Calculated properties

| crystal | system | theory | remark | result |
|---|---|---|---|---|
| •N≡Si2Al dangling bond with an added F, near the interface of Si3N4 on polar-face Al0.25Ga0.75N | 1.1 Å deep in a-Si3N4 beyond interface no. 1 (metal-polar Al0.25Ga0.75N(0001)) | HISS | one site in one model; the site was built around H, so may be tight; a lower structure may be missing; the passivant doesn't stay bonded at the defect; the defect moves or rebonds away from this site; not checked against measurements | energy required to remove the F atom to a free neutral atom at fixed defect charge -1 1.93 eV; E_bind(F) (isolated-atom reference, exothermic positive, EF at midgap of Al0.25Ga0.75N) 1.93 eV; energy released on binding a free F atom with the Fermi level at the bottom of the Al0.25Ga0.75N conduction band 4.13 eV |
| defect complex of an oxygen vacancy and an added fluorine atom near the a-SiO2/a-InGaZnO4 heterointerface (model 2) | 5.7 Å into the a-SiO2 from interface 2 | DFT-r2SCAN | one site in one model; a lower state of another sort isn't counted; not checked against measurements | detachment energy of fluorine as a free atom when the Fermi level lies at the valence band edge of amorphous InGaZnO4 5.20 eV; energy released on binding a free F atom, with the Fermi level at mid-gap of amorphous InGaZnO4 5.96 eV; Eb(F) at EF = EC of a-InGaZnO4 (vs. free F atom, Eb > 0 means bound) 6.71 eV |
| F at an O vacancy near the interface of Al-doped HfO2/SiO2 on Si(001) | 0.5 Å into the amorphous SiO2 from interface 2, the first interface of SiO2 with HfO2 | HISS | one site in one model; the passivant doesn't stay bonded at the defect; not checked against measurements | binding energy relative to an isolated F atom with the Fermi level at Si midgap (positive = bound) 5.20 eV; fluorine binding energy referenced to the free atom for a Fermi level at the silicon conduction band edge (positive when bound) 5.90 eV |
| V_O + F near the interface of a-La2O3 on a-SiO2 | 2.4 Å into the a-La2O3 from interface 1 | HISS | one site in one model; a broken-symmetry spin state; includes a wider rearrangement of the stack; not checked against measurements | Eb(F) at EF = EC of a-La2O3 (vs. free F atom, Eb > 0 means bound) 6.73 eV |
| •N≡Si2Ga dangling bond with an added F, near the interface of Si3N4 on polar-face GaN | Si3N4/GaN interface #1 (Ga-polar, (0001)), 1.3 Å on the amorphous Si3N4 side | HISS | one site in one model; the carrier is trapped on other atoms nearby; the site was built around H, so may be tight; a lower structure may be missing; the passivant also bonds to other atoms; not checked against measurements | energy required to remove the F atom to a free neutral atom at fixed defect charge 0 1.74 eV |
| near-interfacial N-DB (backed by 2 Si, F added) in the Si2N2O/Si(001) stack | 3.2 Å into the a-Si2N2O from interface 2 | DFT-HSE06 | one site in one model; the site was built around H, so may be tight; a lower structure may be missing; not checked against measurements | energy required to remove the F atom to a free neutral atom at fixed defect charge 0 2.95 eV; binding energy relative to an isolated F atom with the Fermi level at the Si valence band maximum (positive = bound) 2.85 eV; binding energy relative to an isolated F atom with the Fermi level at Si midgap (positive = bound) 2.28 eV; fluorine binding energy referenced to the free atom for a Fermi level at the silicon conduction band edge (positive when bound) 1.72 eV |
| O vacancy with added F near the interface of nitrided SiO2 on the polar faces of 4H-SiC | d = 0.9 Å into nitrided a-SiO2, interface 1 (4H-SiC Si face, (0001)) | HISS | one site in one model; not checked against measurements | energy required to remove the F atom to a free neutral atom at fixed defect charge +1 6.92 eV; energy required to remove the F atom to a free neutral atom at fixed defect charge 0 4.60 eV; energy gained on binding a free F atom with the Fermi level at the top of the 4H-SiC valence band 6.12 eV; fluorine binding energy referenced to the isolated atom (Fermi energy at the center of the 4H-SiC bandgap, positive if favorable) 5.43 eV; F binding energy Eb (free-atom reference, positive if bound, EF at the 4H-SiC CBM) 4.95 eV |
| V_O + F near the interface of a-HfO2 on a-Al2O3 | 0.9 Å into the a-HfO2 from interface 1 | DFT-r2SCAN | one site in one model; the defect moves or rebonds away from this site; a lower structure may be missing; not checked against measurements | detachment energy of fluorine as a free atom when the Fermi level lies at the valence band edge of amorphous HfO2 3.31 eV; energy released on binding a free F atom, with the Fermi level at mid-gap of amorphous HfO2 5.53 eV |
| V_O–F complex near the a-Al2O3/β-Ga2O3(-201) interface | 1.4 Å into the a-Al2O3 from interface 1 | DFT-r2SCAN | one site in one model; not checked against measurements | energy required to remove the F atom to a free neutral atom at fixed defect charge +1 7.78 eV; binding energy (positive if bound) relative to a free F atom (Fermi level at the CBM of β-Ga2O3) 7.45 eV |
| Si dangling bond (backed by three Si) with added F near the interface of SiO2 on Si0.75Ge0.25(001) strained to Si | 0.8 Å deep in Si0.75Ge0.25, measured from interface 2 | DFT-HSE06 | one site in one model; the site was built around H, so may be tight; a lower structure may be missing; not checked against measurements | energy required to remove the F atom to a free neutral atom at fixed defect charge 0 5.49 eV; binding energy relative to an isolated F atom (positive if bound) with the Fermi level at the valence band maximum of Si0.75Ge0.25 5.49 eV; E_bind(F) (isolated-atom reference, exothermic positive, EF at midgap of Si0.75Ge0.25) 5.49 eV; energy released on binding a free F atom with the Fermi level at the bottom of the Si0.75Ge0.25 conduction band 5.26 eV |
| an As dangling bond (backed by two Ga and one Al) with added F near the interface of Al2O3 on As-terminated GaAs(001) | 1.0 Å into the GaAs from interface 2, the lower As-terminated (001) face of GaAs against Al2O3 | DFT-r2SCAN | one site in one model; the site was built around H, so may be tight; a lower structure may be missing; the passivant doesn't stay bonded at the defect; includes a wider rearrangement of the stack; the defect moves or rebonds away from this site; not checked against measurements | energy required to remove the F atom to a free neutral atom at fixed defect charge -1 5.24 eV; binding energy relative to an isolated F atom (positive if bound) with the Fermi level at the valence band maximum of GaAs 3.66 eV; E_bind(F) (isolated-atom reference, exothermic positive, EF at midgap of GaAs) 4.52 eV |
| N vacancy complexed with F near the interface of coherently strained Al0.25Ga0.75N on GaN(0001) | 1.0 Å into the Al0.25Ga0.75N from interface 1, the Ga face, (0001), of GaN against Al0.25Ga0.75N | HISS | one site in one model; not checked against measurements | energy required to remove the F atom to a free neutral atom at fixed defect charge +2 6.48 eV; energy required to remove the F atom to a free neutral atom at fixed defect charge +1 3.92 eV; energy required to remove the F atom to a free neutral atom at fixed defect charge 0 4.56 eV; binding energy relative to an isolated F atom (positive if bound) with the Fermi level at the valence band maximum of GaN 5.54 eV; E_bind(F) (isolated-atom reference, exothermic positive, EF at midgap of GaN) 5.33 eV; energy released on binding a free F atom with the Fermi level at the bottom of the GaN conduction band 4.21 eV |